Simulation summary

When MnS2 (Pa-3) is calculated with DFT-HSE06, the largest local spin magnetic moment μ_spin is 1.125 Bohr magnetons. When MnS2 (pyrite, Pa-3) is measured, the ordered moment is 5 μB (for Mn).